First-principles data

crystal  symmetry  case  theory  remark  formation enthalpy [eV]  lab value
trigonal ordered MoS0.75SeTe0.25  P3m1  neutral S-site vacancy (V_{S}) (site 1 of 3), relative to the pure elements, supercell of 48 atoms  PBE+D3(BJ)  -  3.59  -
Ag3CuI4  P-43m  neutral O interstitial, 32-atom cell, from the pure elements  GGA-PBE  -  0.85  -
trigonal ordered NbWS2.5Se1.5  P3m1  neutral Nb on the W site (Nb_{W}) (next to 3 S and 3 Se), relative to the pure elements, supercell of 48 atoms  DFT-LDA  doubtful: it includes the strain energy of another functional's geometry  -0.85  -
theta-Al2Cu  I4/mcm  neutral Cu on the Al site (Cu_{Al}), in the aluminum-rich limit, using a cell of 24 atoms  SevenNet-l3i5 (machine-learned potential)  -  0.59  -
trigonal Ga2BAs3  P3m1  neutral native B interstitial (B_{i}), relative to the pure elements, supercell of 24 atoms  DFT-LDA  doubtful: it includes the strain energy of another functional's geometry  2.05  -
rhombohedral TiNbCN  R3m  neutral C-site vacancy (V_{C}), relative to the pure elements, supercell of 28 atoms  MACE-MPA-0 (machine-learned potential)  -  0.80  -
phenacite-type Ge3N4  -  neutral interstitial H atom (H_{i}), in the nitrogen-rich limit, using a cell of 28 atoms  DFT-LDA  doubtful: it includes the strain energy of another functional's geometry  1.14  -
tetragonal ordered Sn0.0625Ge0.0625Si0.875  P-42m  neutral interstitial Cu atom (Cu_{i}), relative to the pure elements, supercell of 32 atoms  MACE-MPA-0 (machine-learned potential)  -  1.07  -
monoclinic ordered Si0.25Ge0.75O2  C2  neutral O-site vacancy (V_{O}) (site 4 of 4), relative to the pure elements, supercell of 24 atoms  SevenNet-l3i5 (machine-learned potential)  -  3.99  -
Na2IrO3  C2/m  neutral O vacancy (site 2 of 2), 36-atom cell, from the pure elements  r²SCAN  doubtful: it includes the strain energy of another functional's geometry  3.70  -
rhombohedral ordered Sn0.375Si0.625  R3m  neutral Si-site vacancy (V_{Si}) (site 5 of 5), in the silicon-rich limit, using a cell of 32 atoms  GGA-PBE  -  1.29  -
rhombohedral Li2IrOsO6  R-3  neutral Ir-site vacancy (V_{Ir}), relative to the pure elements, supercell of 40 atoms  PET-MAD-S 1.6 (machine-learned potential)  -  1.73  -
trigonal SnSi2  P3m1  neutral native Si interstitial (Si_{i}), in the tin-rich limit, using a cell of 24 atoms  GGA-PBEsol  doubtful  1.87  -
GeP  -  neutral Ge-site vacancy (V_{Ge}) (site 3 of 3) in a sheet, in the germanium-rich limit, using a cell of 36 atoms  GGA-PBE  -  1.64  -
orthorhombic ordered Hf0.25Ti0.75O2  Cmmm  neutral O-site vacancy (V_{O}) (site 1 of 3), relative to the pure elements, supercell of 24 atoms  MACE-MPA-0+D3(BJ) (machine-learned potential)  -  4.72  -
FeNbSe4  P-6m2  neutral Nb-on-Fe antisite, 24-atom cell, from the pure elements  PET-OMat-S (machine-learned potential)  doubtful: it includes the strain energy of another functional's geometry  -1.82  -
tetragonal NaMnAs  P4/nmm  neutral Na-site vacancy (V_{Na}), relative to the pure elements, supercell of 24 atoms  DFT-LDA  doubtful: it includes the strain energy of another functional's geometry  1.34  -
orthorhombic Hf3ZrC3N  Pmmm  neutral C-site vacancy (V_{C}) (next to 6 Hf), relative to the pure elements, supercell of 32 atoms  GGA-PBE  -  1.80  -
Ge3C  P63mc  neutral Ge vacancy (next to 1 C), 32-atom cell, Ge-rich  GGA-PBEsol  -  0.10  -
CoNi3Si8  Pm-3m  neutral Ni vacancy, 24-atom cell, from the pure elements  GGA-PBEsol  doubtful: it includes the strain energy of another functional's geometry  2.80  -
trigonal MgGeN2  P3m1  neutral N-site vacancy (V_{N}) (next to 3 Ge and 1 Mg), 36-atom supercell, +2% in-plane biaxial strain, (0001)-oriented in the ordered crystal's frame, pure-element reservoirs  GGA-PBEsol  -  2.32  -
monoclinic Ti3WSi8  C2  neutral interstitial O atom (O_{i}), relative to the pure elements, supercell of 36 atoms  GGA-PBEsol  -  -0.69  -
rhombohedral Pt  R-3m  neutral vacancy (V_{Pt}), +2.4% biaxial (111) strain, 27-atom supercell, elemental reference states  MEAM (force field)  -  1.68  Pt (fcc, Fm-3m): vacancy formation energy = 1.51 eV
monoclinic Sn4Ge3Si5  Cm  neutral Si-site vacancy (V_{Si}) (site 1 of 5), relative to the pure elements, supercell of 36 atoms  PET-OMat-S (machine-learned potential)  -  1.40  -
monoclinic ordered HfTa0.5Nb0.5C2  C2/m  neutral Hf-site vacancy (V_{Hf}) (site 3 of 3), relative to the pure elements, supercell of 32 atoms  GGA-PBEsol  doubtful: it includes the strain energy of another functional's geometry  7.08  -
monoclinic Os3Sn15O14  Cm  neutral interstitial Cu atom (Cu_{i}), relative to the pure elements, supercell of 32 atoms  r2SCAN+D3(BJ)-ATM  doubtful: it includes the strain energy of another functional's geometry  2.57  -
orthorhombic ordered TiSi0.5Ge0.5  Pmmm  neutral Ti-site vacancy (V_{Ti}) (site 2 of 2), 32-atom supercell, -1.2% in-plane biaxial strain, (100)-oriented in the ordered crystal's frame, pure-element reservoirs  GGA-PBE  -  1.74  -
trigonal ordered In0.5Al0.5As0.5Sb0.5  P3m1  neutral In-site vacancy (V_{In}) (next to 4 As), relative to the pure elements, supercell of 36 atoms  GGA-PBEsol  -  2.86  -
Ru4PdNi3Si4  Pm  neutral Pd-on-Si antisite (next to 2 Ni, 2 Pd and 5 Ru), 24-atom cell, from the pure elements  rev-vdW-DF2  doubtful: it includes the strain energy of another functional's geometry  2.72  -
tetragonal ordered Hf0.75Zr0.25O2  I-42m  neutral Hf-site vacancy (V_{Hf}) (site 1 of 2), relative to the pure elements, supercell of 24 atoms  GGA-PBE  -  13.79  -
cubic CsI  Fm-3m  neutral I-site vacancy (V_{I}), in the cesium-rich limit, using a cell of 32 atoms  GGA-PBEsol  -  0.26  -
hexagonal TaSe2  P63/mmc  neutral Ta-site vacancy (V_{Ta}), in the selenium-rich limit, using a cell of 24 atoms  SCAN  doubtful: it includes the strain energy of another functional's geometry  1.42  -